## O-site F in amorphous Ga-Zn mixed oxide ([Ga]:[Zn] = 1:5), at an O site originally bonded to Ga at 1.80 Å, Ga at 1.82 Å, Zn at 1.96 Å
DD-PBE0 results
remark: a learned potential made the glass; not checked against measurements; one site in one model; one of its charges may have a lower form; the ion has left its site, so it's more like an interstitial near a neutral vacancy; includes a lasting rearrangement of the glass
transition level below conduction band (+1/-1): -0.18 eV

## an O vacancy holding one H in amorphous In-Sc oxide (In:Sc = 5:1), mean over sites
r²SCAN results
remark: a learned potential made the glass; not checked against measurements; the RPA puts such levels lower in energy; some of its traps are shallow in r2SCAN, and may ionise in a larger cell; leaves out sites that trap nothing; at some sites another trap is over 1 eV lower
transition level below conduction band (+1/-1): -0.99 eV
transition level below conduction band (+1/-1, after any downhill hop at each charge): -1.11 eV

## oxygen interstitial defect in amorphous In-Ga-Zn oxide of metal composition In:Ga:Zn = 3:1:2, at a site where it rests at charge 0 as a peroxide ion, with O bonded to Zn at 1.99 Å, In at 2.29 Å, In at 2.36 Å, and O bonded to In at 2.15 Å, In at 2.48 Å
HISS results
remark: a learned potential made the glass; not checked against measurements, and a related check on crystals missed; a single hole may be bound too weakly; one site in one model
transition level below conduction band (0/-1): 0.99 eV
transition level below conduction band (-1/-2): 1.79 eV
transition level above valence band (0/-1): 2.12 eV
transition level above valence band (-1/-2): 1.32 eV

## interstitial oxygen in amorphous gallium zinc oxide (Ga:Zn = 5:1), at a site where it rests at charge 0 as a peroxide ion, with O bonded to Ga at 1.92 Å, Ga at 2.02 Å, and O bonded to Zn at 1.99 Å, Ga at 2.05 Å
r²SCAN results
remark: a learned potential made the glass; not checked against measurements, and a related check on crystals missed; the RPA puts such levels lower in energy; one site in one model
transition level below conduction band (0/-2): 1.64 eV

## O-site N in amorphous In-Zn mixed oxide ([In]:[Zn] = 1:2), at an O site originally bonded to Zn at 2.00 Å, In at 2.08 Å, Zn at 2.09 Å, In at 2.09 Å
DD-PBE0 results
remark: a learned potential made the glass; not checked against measurements, and a related check on crystals missed; one site in one model; may include the glass's own relaxation; a lower form of another sort isn't counted
transition level below conduction band (+1/-1): 0.44 eV

## oxygen interstitial defect in amorphous In-Ga-Zn oxide of metal composition In:Ga:Zn = 1:4:1, at a site where it rests at charge 0 as a peroxide ion, with O bonded to Ga at 1.92 Å, Ga at 1.95 Å, and O bonded to Ga at 2.03 Å, Zn at 2.06 Å
HSE results
remark: a learned potential made the glass; not checked against measurements, and a related check on crystals missed; the RPA puts such levels lower in energy; one site in one model; includes a lasting rearrangement of the glass
transition level below conduction band (0/-2): 1.20 eV

## an O vacancy holding one H in amorphous In-W oxide (In:W = 5:1), mean over sites
DD-PBE0 results
remark: a learned potential made the glass; not checked against measurements; single trapped electrons weren't searched, and may be lower in hybrids; some of its traps are shallow in r2SCAN, and may ionise in a larger cell
transition level below conduction band (+1/-1): -0.06 eV
transition level below conduction band (+1/-1, after any downhill hop at each charge): -0.20 eV

## oxygen vacancy in amorphous In–Al–Zn–O (In:Al:Zn = 3:1:2), mean over sites
HSE06 (relaxed in HSE06) results
remark: a learned potential made the glass; not checked against measurements; the RPA puts such levels lower in energy; some of its traps are shallow in r2SCAN, and may ionise in a larger cell
transition level below conduction band (+2/0): -0.23 eV
transition level below conduction band (+2/0, after any downhill hop at each charge): -0.41 eV
transition level below conduction band (+2/0, with both charges kept at one site): -0.03 eV

## interstitial oxygen in amorphous gallium zinc oxide (Ga:Zn = 1:2), at a site where it rests at charge 0 as a peroxide ion, with O bonded to Zn at 1.97 Å, Zn at 2.04 Å, Zn at 2.20 Å, and O bonded to Zn at 2.01 Å, Ga at 2.20 Å, Zn at 2.50 Å
r²SCAN results
remark: a learned potential made the glass; not checked against measurements, and a related check on crystals missed; the RPA puts such levels lower in energy; one site in one model
transition level below conduction band (0/-2): 0.87 eV

## H_O in a-InSiO (In:Si = 5:1), mean over 5 sites with 2 In + 1 Si around the site
HSE results
remark: a learned potential made the glass; not checked against measurements; the RPA puts such levels lower in energy; some of its traps are shallow in r2SCAN, and may ionise in a larger cell; leaves out sites that trap nothing; at some sites another trap is over 1 eV lower
transition level below conduction band (+1/-1): -1.09 eV
transition level below conduction band (+1/-1, after any downhill hop at each charge): -1.12 eV

## interstitial hydrogen in amorphous indium tin oxide (In:Sn = 5:1), mean over sites
r²SCAN results
remark: a learned potential made the glass; not checked against measurements; the RPA puts such levels lower in energy; some of its traps are shallow in r2SCAN, and may ionise in a larger cell
transition level below conduction band (+1/-1): -1.35 eV
transition level below conduction band (+1/-1, after any downhill hop at each charge): -1.35 eV

## oxygen interstitial in low-density a-InGaZnO4 with a density of 5.24 g cm⁻³, at a site where it rests at charge 0 as a peroxide ion, with O bonded to Ga at 1.89 Å, Zn at 2.11 Å, and O bonded to Ga at 1.93 Å, Zn at 2.18 Å
HSE results
remark: a learned potential made the glass; not checked against measurements, and a related check on crystals missed; a single hole may be bound too weakly; one site in one model; includes a lasting rearrangement of the glass; a lower form of another sort isn't counted
transition level below conduction band (-1/-2): 1.99 eV
transition level above valence band (-1/-2): 0.50 eV

## molybdenite (moly disulfide) [#194], Bi_Mo defect
HSE results
remark: spin-orbit coupling matters here, and is left out; a charge may not be stable; this method missed its lab check
transition level below conduction band (-1/-2): 0.13 eV

## O-site Cl in amorphous In-Ga mixed oxide ([In]:[Ga] = 1:5), at an O site originally bonded to Ga at 1.85 Å, Ga at 1.90 Å, Ga at 1.91 Å
HSE06 (relaxed in HSE06) results
remark: a learned potential made the glass; not checked against measurements; one site in one model; includes a lasting rearrangement of the glass
transition level below conduction band (+1/-1): -0.48 eV

## interstitial hydrogen in amorphous tin zinc oxide (Sn:Zn = 1:2), 154-atom sample no. 3
HISS results
remark: a learned potential made the glass; not checked against measurements
transition level below conduction band (+1/-1, between each charge's most stable site, counting only the hydride at -1): -0.43 eV
transition level below conduction band (+1/-1, between each charge's most stable site): 0.17 eV